Simulation summary

Q: What does PBE give for ScFeO<sub>3</sub> (space group R32, no. 155) (remark: not the ground state; doubtful: the gap is so narrow that the bands may be crossed or inverted)?
A: The computed electronic band gap is 0.13 eV.